Simulation summary

Q: What does r2SCAN+rVV10 give for a Cl atom (in ClO2W; bonded to W) of reacted WO2Cl2 (split into ClO2W (on Cu) and Cl (on Cu)) on uncovered (111) face of copper (coverage = 1.14/nm2) (remark: other products may be lower)?
A: The bond length Cl-W is 2.25 Å and the height above the adsorbate-free surface's top heavy atom is 3.7 Å.